Computed values

Crystal & Symmetry & Method & Young's modulus [GPa] \\
\hline
cubic VCo & Pm3̄m & DFT (r2SCAN) & 269 \\
rhombohedral ordered Ga₀.₅Al₀.₅As₀.₅P₀.₅ & R3m & DFT (r2SCAN) & 125 \\
rhombohedral Bi₁₀Te₃ & R3̄m & DFT (r2SCAN) & 38 \\